First-principles data

* reaction Al(Me-amd)(C2H5)* → Al(Me-amd)* + C2H5* on Al/Cu-terminated η2-CuAl(001) (axes b < c < a), Me-amd: N,N'-dimethylacetamidinate: r2SCAN+rVV10//rev-vdW-DF2 (remark: this method puts whole depositions too far uphill) reaction energy (each species adsorbed separately) 0.84 eV
* the reaction CHNH2* → CHNH* + H* on Si-terminated Mo5Si3(110): RPBE//rev-vdW-DF2 (remark: not checked against measurements) reaction energy (each species adsorbed separately) -0.25 eV
* elementary step HfNI2* → HfNI* + I* at the Hf/N-terminated (100) surface of HfN: rev-vdW-DF2 (remark: this method puts whole depositions too far uphill) reaction energy (each species adsorbed separately) 0.40 eV
* the reaction Ru(Me-amd)2(CO)2* + H* → Ru(Me-amd)(CO)2* + HMe-amd* on Al/Ru-terminated RuAl(110), HMe-amd: N,N'-dimethylacetamidine, Me-amd: N,N'-dimethylacetamidinate: optB88-vdW//rev-vdW-DF2 (remark: this method puts whole depositions too far uphill) reaction energy (each species adsorbed separately) -0.33 eV
* reaction C2H6* → 2 CH3* on Al-terminated D023-ZrAl3(110): RPBE//rev-vdW-DF2 (remark: not checked against measurements) reaction energy (each species adsorbed separately) 0.15 eV
* amorphous Si3N4 with 4.3 NH2 and 4.3 NH per nm², etch step (*N)3Si(NH2) + HCl(g) → (*N)2SiCl(NH2) + *NH (HCl breaking the Si-N back bond), at a site where one Si atom starts bonded to N at 1.73, N at 1.73, N at 1.79, N at 1.79 Å, 1.16 nm² cell: HSE06-D3(BJ)//r2SCAN+rVV10 (remark: not checked against measurements; one patch of a glass that a learned potential made; one site of one small amorphous model; the surface is metastable, as it has a lower form) reaction energy (from the separated reactants to the product, at the best site found) -1.45 eV
* N2H4* → NH2NH* + H* on EtCp-precovered Ir(211) (1.6 EtCp/nm²), simulation cell of 1.82 nm² in the surface plane: rev-vdW-DF2 (remark: not checked against measurements) reaction energy (each species adsorbed separately) -0.71 eV
* CH3C(CH2)O(a) → CH3C(CH)O(a) + H(a) on the W(110) facet: RPBE//rev-vdW-DF2 (remark: not checked against measurements) reaction energy (each species adsorbed separately) -0.55 eV
* hydrogenated amorphous silicon carbonitride (a-SiCN:H, 21 at.% H, Si46N32C26H28 cell), reaction Si-H + H2 → Si-H + H2 of one molecule with one Si-H bond, local environment of one 1.49 Å bond selected for an energetically low transition state: target Si linked to 1 H, 1 N and 2 C, outgoing H to 1 Si: PBE0-D3(BJ) on r2SCAN+rVV10 geometries (remark: the same calculation in r2SCAN+rVV10 missed its lab check on reaction energies; the glass is a bond-switching model; this glass's gap and easiest reactions may be those of defects; an exchange, so it measures only a rearrangement of the glass) reaction energy (from the free gas and the empty glass, with the by-product removed to the gas, negative if favourable) 0.00 eV
* the reaction H2O* + Cl* → HCl* + OH* on Al-terminated Ni2Al3(10-11): optB88-vdW//rev-vdW-DF2 (remark: not checked against measurements) reaction energy (each species adsorbed separately) 0.67 eV
* CHCHCHCHC(a) → CCHCHCHC(a) + H(a) on the Pt(111) facet: r2SCAN+rVV10//rev-vdW-DF2 (remark: not checked against measurements) reaction energy (each species adsorbed separately) -0.11 eV
* amorphous Si28B24N54C8H10 cell representing SiBCN with 8 at.% H, reaction B-C + CH3OH → B-OCH3 + H-C of one molecule with one B-C bond, one 1.53 Å B-C bond singled out for a low TS, attacked B center bearing 2 N and 1 C, outgoing C attached to 2 B and 2 Si with its other bonds 86°, 113° and 129° from the one that breaks: PBE0-D3(BJ) on r2SCAN+rVV10 geometries (remark: the same calculation in r2SCAN+rVV10 missed its lab check on reaction energies; the glass is a bond-switching model; this glass's gap and easiest reactions may be those of defects) reaction energy (from the free gas and the empty glass, negative if favourable) -0.40 eV
* Ti(C6H6)2* dissociation into Ti(C6H6)* and C6H6* on the Si/Ti-terminated Ti5Si3(0001) surface: rev-vdW-DF2 (remark: this method puts whole depositions too far uphill; the program warned about an electronic state) reaction energy (each species adsorbed separately) -1.55 eV
* (110) surface of ZnF2, ligand transfer F* + AlCl(CH3)2 → CH3* + AlFCl(CH3), which hands CH3 to a top Zn atom (originally bonded to 5 F; already with 1 CH3 in place of as many F), lateral cell area of 1.65 nm²: HSE06-D3(BJ)//r2SCAN+rVV10 (remark: not checked against measurements; other bonds change too; the ligand ends on another atom) reaction energy (from the separated reactants to the separated products) 0.23 eV, desorption energy of the gaseous product 1.41 eV
* CH3CH2OH* → CH3CHOH* + H* on Rh(111) precovered with 1.3 hfac nm⁻², 1.57 nm² cell, hfac: hexafluoroacetylacetonate: RPBE//rev-vdW-DF2 (remark: not checked against measurements) reaction energy (each species adsorbed separately) 0.20 eV
* clean Si(001)-2×1 apart from a top layer of Ge, reaction SiHCl* → SiH* + Cl* (decomposition of an adsorbed fragment; the group's Cl moves to a surface Ge atom that is two bonds from its site) bridging the two atoms of one dimer (Ge and Ge), periodic cell with a 2.36 nm² cross section: r2SCAN+rVV10 (remark: not checked against measurements; other bonds change too) reaction energy 0.55 eV
* Si3H8* → SiH3SiH2* + SiH3* on the Si/Ti-terminated C54-TiSi2(131) surface, indexed with a < b < c: r2SCAN+rVV10//rev-vdW-DF2 (remark: not checked against measurements; an adsorbate has partly split) reaction energy (each species adsorbed separately) -1.40 eV
* dissociation of adsorbed CH3CH2CH2CH into adsorbed CH3CH2CH2C and H on Mo/Si-terminated tetragonal MoSi2(110): optB88-vdW//rev-vdW-DF2 (remark: not checked against measurements) reaction energy (each species adsorbed separately) -0.48 eV
* SiH3Cl* → SiH2Cl* + H* on δ-Ni2Si(100) (b < a < c), Ni-terminated, 5.7 Cl nm⁻² precoverage, simulation cell of 1.05 nm² in the surface plane: r2SCAN+rVV10//rev-vdW-DF2 (remark: not checked against measurements; the layer rearranges into a higher form than its reference, and a lower one may exist) reaction energy (each species adsorbed separately) -0.26 eV
* elementary step SiCl4* → SiCl3* + Cl* on the Si termination of tetragonal WSi2(112) at 7.2 nm⁻² N precoverage, simulation cell of 1.24 nm² in the surface plane: rev-vdW-DF2 (remark: not checked against measurements; the surface itself rearranges) reaction energy (each species adsorbed separately) -1.23 eV
* reaction HF* → F* + H* on Si-terminated ZrSi2(021) (axes c < a < b): optB88-vdW//rev-vdW-DF2 (remark: not checked against measurements) reaction energy (each species adsorbed separately) -1.63 eV
* TaCl dissociation (TaCl* → Ta* + Cl*) on TaSi2(10-12), Si terminated, at a Cl precoverage of 5.2 per nm², simulation cell of 1.53 nm² in the surface plane: optB88-vdW//rev-vdW-DF2 (remark: this method puts whole depositions too far uphill; the layer rearranges into a higher form than its reference, and a lower one may exist; the surface itself rearranges) reaction energy (each species adsorbed separately) 1.45 eV
* reaction Ni(iPr-dad)* → Ni(CH3CH(CH2)NCHCHNCH(CH3)CH3)* + H* on Al-terminated NiAl(100), iPr-dad: 1,4-diisopropyl-1,4-diazabutadiene: rev-vdW-DF2 (remark: this method puts whole depositions too far uphill) reaction energy (each species adsorbed separately) -0.72 eV
* bare bixbyite In2O3(111), etch step (*Cl)2(*O)2(*OH)InCl → the surface without it + InCl3(g) (InCl3 leaving; once the site has reacted with 3 HCl), 1.78 nm² cell: r2SCAN+rVV10 (remark: not checked against measurements; other bonds change too) reaction energy (to the separated products) 2.99 eV, desorption energy of the gaseous product 2.78 eV
* bare (0001) surface of hexagonal La2O3, etch step F2(g) → F (on 2 La and 1 O) + F (on 3 La), with the surface's La-O formed (F2 breaking its F-F bond), periodic slab with a lateral area of 1.20 nm²: rev-vdW-DF2//r2SCAN+rVV10 (remark: not checked against measurements) reaction energy (from the separated reactants to the product) -2.86 eV
* AlSb (110) surface, otherwise clean, reaction CH3* + H* → CH4(g) (recombinative desorption) at two bonded surface atoms (Al-CH3 and Sb-H), 1.61 nm² slab cell: r2SCAN+rVV10 (remark: not checked against measurements) reaction energy (to the separated products) -0.09 eV, reaction energy (to the adsorbed products, before desorption) -0.27 eV, desorption energy of the gaseous product 0.18 eV
* reaction Ru(PhEt)* + O* → Ru* + cyclo[C(CH2CH3)CH(O)CHCHCHCH]* on Ru(10-11), PhEt: ethylbenzene: optB88-vdW//rev-vdW-DF2 (remark: this method puts whole depositions too far uphill) reaction energy (each species adsorbed separately) 0.99 eV
* Ni(CH3CH(CH3)NCHCHNC(CH3)CH3)* → Ni* + CH3CH(CH3)NCHCHNC(CH3)CH3* on Ni(111): RPBE//rev-vdW-DF2 (remark: this method puts whole depositions too far uphill) reaction energy (each species adsorbed separately) 0.25 eV
* Ta(CH3)3(NH)Cl2(ads) → Ta(CH3)3Cl2(ads) + NH(ads) on ε-TaN(10-11) (N termination): optB88-vdW//rev-vdW-DF2 (remark: this method puts whole depositions too far uphill) reaction energy (each species adsorbed separately) -1.17 eV
* alpha-cristobalite SiO2 (101) surface, single silanol coverage 4.9 /nm², reaction O-SiHCl2* + OH → O-SiHCl(OH)* + Cl (ligand's substitution by a radical; following O-H* + SiHCl3 → O-SiHCl2* + HCl; the grafted Si is bonded to one O of the surface), 1.63 nm² slab cell: r2SCAN+rVV10 (remark: not checked against measurements) reaction energy (from the separated reactants to the separated products) -1.09 eV, reaction energy (from the separated reactants to the adsorbed products, before desorption) -1.16 eV, desorption energy of the gaseous product 0.07 eV
* surface reaction SiH2I2* → SiHI2* + H* over IrSi(011), Si-terminated, axes b < a < c, with a preadsorbed Cl density of 8.9 per nm², simulation cell of 1.57 nm² in the surface plane: rev-vdW-DF2 (remark: not checked against measurements; it may split as it lands) reaction energy (each species adsorbed separately) -1.20 eV
* the reaction HCOOH* → CHOH* + O* on Mo(110) precovered with 2.3 (EtCp) per nm², 1.75 nm² cell: optB88-vdW//rev-vdW-DF2 (remark: not checked against measurements) reaction energy (each species adsorbed separately) -1.05 eV